1. a-Si:H supercell of composition H₁₂Si₁₀₈ (hydrogen atomic fraction 10%), reaction Si-Si + H2O → Si-OH + H-Si of one molecule with one Si-Si bond, at one 2.43 Å bond picked for a low transition state and for a low product, with the attacked Si bonded to 4 Si, and the leaving Si to 4 Si at angles of 62°, 91° and 119° to the bond: rev-vdW-DF2 on r2SCAN+rVV10 geometries (remark: barely checked against measurements; a learned potential made the glass; probably about 0.2 eV too low, to judge by coupled cluster on molecules; the highest of 2 saddles) barrier to reaction from the molecule's energetically most favourable state beside the bond 0.57 eV
2. (2×1)-reconstructed Ge(100) surface with each dimer atom capped by one H, N atom (in C6H18HfN3; bonded to 2 C and Hf; one of 3 alike) of the adsorbed product of the step Ge-H* + Hf(NMe2)4 → Ge-Hf(NMe2)3* + HNMe2, coverage 0.78 per nm²: r2SCAN on r2SCAN+rVV10 geometries (remark: the product may have lower forms) Q_Bader of N (ground state) -1.29 e, q_Bader(N) with the core hole (hole charge included) -1.20 e, increase in the adsorbate's Bader electron population with the core hole (an overestimate of the charge transfer) 0.21
3. second intermediate in the aqueous cleavage of the Si-Si bond of Si(SiH3)(OH)F-SiH3 (a cluster model of silicon) by HF, 3 further explicit waters, etchant at 1 mol/L, associative path; at this point: with the bond broken and a new group on the center: ωB97M-V/SMD//B3LYP-D4 IAO-derived charge of the silicon center 1.62 e, q_IAO(leaving Si) -0.22 e
4. amorphous phase of In-Ga-Zn-O with 10:1:1 cation stoichiometry, O atom (neighbours In at 2.11 Å (which has 4 O), In at 2.19 Å (6 O), In at 2.20 Å (5 O); 3.16 Å from the defect) at an O vacancy holding one H (charge -1; as H on metal; the missing O was bonded to 3 In; nearest metals In at 2.1 Å, In at 2.2 Å, In at 2.4 Å, Ga at 2.9 Å and In at 3.5 Å): LAK on r2SCAN geometries (remark: such values missed their lab check; a learned potential made the glass; it may ionize in a larger cell; metals trap two of the electrons, and in HSE06 such forms are almost never as stable as charge +1; includes a lasting rearrangement of the glass) ¹⁷O quadrupolar coupling constant C_Q 3.43 MHz, asymmetry η_Q of the quadrupole coupling tensor 0.21
5. reaction Ti(N(CH3)2)2Cl2(g) + 4 Al(CH3)2Cl(g) + 3/2 H2(g) → TiAl(s) + 3 Al(CH3)Cl2(g) + 2 CH3NCH2(g) + 5 CH4(g): ωB97M(2) with measured sublimation enthalpies and rev-vdW-DF2's formation energy of the solid (remark: the same calculation in ωB97M-V missed its lab check) enthalpy change of the reaction at 298 K -0.12 eV
6. Ti₅Si₃ (pentatitanium trisilicide) (P6₃/mcm, No. 193), Taᵢ: optB86b-vdW on r2SCAN geometries (remark: not checked against measurements; it pushes an atom of Ti off its site) Ta defect formation energy (reference: elemental bulk Ta) 2.75 eV
7. Sb-doped Si₃Ge (P-4m2, 0.694% of Si sites substituted, 2.5×10²⁰ cm⁻³), ordered alloy, periodic array of neutral dopants, site beside 2 Si and 2 Ge, at the undoped r2SCAN lattice, site symmetry mm2, no spin-orbit coupling: TASK on r2SCAN geometries (remark: not checked against measurements; another form is close in energy, and other methods may prefer it) band velocity at the Fermi surface normalized to the undoped band's (corrected for the dopant array's band folding) 1.01, band-unfolding weight on the Fermi surface 99 %, Sb band character at E_F 1.5 %, site-projected band weight at the Fermi surface (replaced atom, before doping) 0.5 %
8. gaseous Sb(SH)3, name: tris(sulfanyl)antimony: PBE0-D3(BJ)//ωB97X-D3(BJ) (remark: not checked against measurements) vertical ionization potential 8.90 eV, AIE 8.54 eV, vertical electron affinity (VEA) 0.17 eV, adiabatic electron affinity 1.18 eV, E(neutral) − E(anion) at the anion's equilibrium geometry 2.65 eV
9. (Zn, Zr)-codoped AlN in the rocksalt structure (16.7% and 16.7% of cation sites, respectively), stress-free, one quasi-random Al32Zn8Zr8N48 cell: r2SCAN+rVV10 (remark: not checked against measurements) lattice constant a 4.211 angstrom
10. Cl-covered Si(001)-2×1, strained by −1.5% in its plane, reaction SiH4(g) + Cl* → H* + SiH3Cl(g) (exchange with a surface group; the two bonds swap partners) at a surface Si atom, 2.29 nm² cell: r2SCAN+rVV10 (remark: not checked against measurements; includes a rearrangement after desorption) desorption energy of the gas-phase product -0.20 eV
11. alpha-quartz silicon(IV) oxide (P3₂21, No. 154), Oᵢ-Sn_{Si} associate, charge -2, atom: Si with 5 O at 1.68 to 1.81 Å, 1.8 Å from the defect: r²SCAN QTAIM atomic charge of Si in the ground state 3.21 e, change in Si Bader charge relative to the perfect crystal -0.02 e
12. TiN(001)/a-SiO₂/TiN(001) MIM structure with 1.7 added oxygen atoms per nm², Ti atom (bonded to 5 N at 2.06 to 2.17 Å and 1 H at 2.09 Å; bonded to the added H; in the electrode's outer plane) at interstitial H (2.0 Å into the amorphous SiO2 from the electrode's outer plane) in a stack: LAK ΔSCF on r2SCAN geometries (remark: atoms' shifts narrowly missed their lab check; one small model of the interface) Ti 2p CLS vs. the same atom with the defect absent 0.20 eV
13. sublimation Al2(OtBu)6(s) → Al2(OtBu)6(g), molecular crystal, space group P-1, 1 formula unit per primitive cell, hypothetical packing copied from the In analogue, an ordered model of a disordered crystal: rev-vdW-DF2 (remark: this method missed its lab check on differences between like compounds) zero-point energy difference (gas − solid) -2.8 kJ/mol
14. Al(CH3)2Cl adsorbed on Al-terminated Al3Ti(110): r2SCAN+rVV10//rev-vdW-DF2 (remark: the same calculation in rev-vdW-DF2 missed its lab check on binding energies; an adsorbate has partly split; some starts fell apart, so it may be short-lived) ΔG_ads (harmonic approximation, 200 °C, 10 Pa) 0.20 eV, ΔG_ads (harmonic approximation, 300 °C, 10 Pa) 0.46 eV, ΔG_ads (harmonic approximation, 400 °C, 10 Pa) 0.72 eV
15. hydroxylated monoclinic ZrO2(-111), with 2.3 terminal OH, 2.3 bridging OH and 2.3 H2O per nm², band of the rock of OH2 bonded to Zr (mixed with the wag of OH2 bonded to Zr; bend of OH bonded to two Zr; one mode per cell), 1.3 nm² cell: PBEsol (remark: such values missed their lab check in r2SCAN+rVV10) wave number (harmonic) 698 cm-1
16. Co monomer on Cu(100) with a quarter of the first-layer atoms replaced by Al: transition-state theory on RPBE with r2SCAN+rVV10's prefactor (remark: not checked against measurements; the added element's arrangement is assumed) jump rate per path along the easiest diffusion direction at 25 °C 36 s⁻¹, jump rate per path along the easiest diffusion direction at 100 °C 5900 s⁻¹, jump rate per path along the easiest diffusion direction at 250 °C 2e+06 s⁻¹, jump rate per path along the easiest diffusion direction at 400 °C 5.1e+07 s⁻¹
17. bare (0001)-oriented ruthenium surface, surface Ru atom (bonded to 9 Ru, and to C of the adsorbate; 0.1 Å above the adsorbate-free surface's top heavy atom) beside the adsorbed product of the step Me* → CH2* + H* (earlier: Me is adsorbed alone), coverage 0.99 per nm²: PBEsol ΔSCF on r2SCAN+rVV10 geometries (remark: the product may have lower forms) Ru 3d5/2 binding energy (referenced to the Fermi level, calibrated to one measured line) 279.77 eV, Ru 3d5/2 CLS relative to the substrate component -0.22 eV
18. W (110), bare, full inhibitor layer of p-toluidine (bound by toluidine → C7H8N* + ½ H2), 1.48 nm² cell, 2.0 molecules per nm²: RPBE//r2SCAN+rVV10 (remark: r2SCAN+rVV10 missed its lab check on layers' densities and losses) total reaction energy of the layer divided by its number of molecules -0.26 eV, re-adsorption reaction energy of the least strongly bound molecule 0.84 eV
19. 2H-tungsten(IV) selenide, V_{W}-V_{Se} associate, 2H polytype, at the measured lattice, charge 0, atom: Se with 2 W at 2.49 to 2.50 Å and 1 Se at 3.14 Å, 2.6 Å from the defect: r²SCAN QTAIM atomic charge of Se in the ground state -0.50 e, change in Se Bader charge relative to the perfect crystal 0.04 e
20. pristine Si–O bond near the a-SiO₂/a-InGaZnO₄ interface (structural model 2), 0.8 Å into the amorphous SiO2 from interface 2, total charge 0, reaction: Si-O + H2 → Si-H + H-O: r2SCAN + harmonic transition-state theory (remark: one path at one site in one model; more than one step, with one saddle converged; only H's modes are counted, with one too many at the saddle; no tunnelling; not checked against measurements) factor by which the forward reaction is faster with hydrogen than with deuterium at 125 °C 0.8, factor by which the forward reaction is faster with hydrogen than with deuterium at 400 °C 1.1, k_r,H/k_r,D at 125 °C 1.5, k_r,H/k_r,D at 400 °C 1.3
21. O absorbed interstitially just beneath the NiAl(110) surface with Al/Ni termination, 1.4 O atoms/nm², most stable site 2.15 to 4.3 Å deep: rev-vdW-DF2 smallest of the three oxygen vibration frequencies in the rigid-lattice approximation 247 cm-1, median of the three oxygen vibration frequencies in the rigid-lattice approximation 419 cm-1, highest of the three vibrational frequencies of O (host atoms fixed) 517 cm-1
22. gaseous NCl2⁻, triplet, in loosely held pieces, anion of: nitrogen dichloride: PBE0-D3(BJ)//ωB97X-D3(BJ) electronic energy difference (singlet minus triplet) 0.34 eV
23. ZrO₂ (polar orthorhombic, Pca2_1) co-doped with La on 6.25% and Ge on 3.12% of cation sites, with charge-compensating vacancies on 1.56% of the O sublattice, stress-free, one quasi-random Zr29La2GeO63 cell: LDA (remark: not checked against measurements) lattice constant a 5.217 angstrom, lattice parameter b 5.057 angstrom, cell length c 5.083 angstrom
24. wurtzite gallium mononitride (P6₃mc, No. 186), Fᵢ-V_{Ga} associate, charge -2, atom: F with 1 N at 1.47 Å, part of the defect: r2SCAN ΔSCF (remark: such values missed their lab check, which had only other elements) F 1s core-level binding energy shift relative to substitutional F on the N site in charge state +2 -2.83 eV, initial-state contribution to the F 1s core-level shift relative to substitutional F on the N site in charge state +2 -2.74 eV, final-state relaxation contribution to the F 1s BE shift (reference: F on the N sublattice at charge +2) -0.09 eV